| crystal | system | functional | remark | total electron-impact ionization cross section at 8 eV [Å²] | total electron-impact ionization cross section at 10 eV [Å²] | total electron-impact ionization cross section at 12 eV [Å²] | total electron-impact ionization cross section at 15 eV [Å²] | total electron-impact ionization cross section at 20 eV [Å²] | total electron-impact ionization cross section at 30 eV [Å²] |
|---|---|---|---|---|---|---|---|---|---|
| gaseous Ru(EtCp)(CO) | name: carbonyl(ethylcyclopentadienyl)ruthenium | binary-encounter-Bethe (BEB) theory on G0W0 levels//ωB97X-D3(BJ) | not checked against measurements | 0.369 | 1.61 | 3.21 | 6.25 | 12.2 | 20.5 |
| gaseous Al(C5Me5)Me2 | name: dimethyl(pentamethylcyclopentadienyl)aluminium | binary-encounter-Bethe (BEB) theory on G0W0 levels//ωB97X-D3(BJ) | not checked against measurements | 0.115 | 1.02 | 2.40 | 6.22 | 14.7 | 26.6 |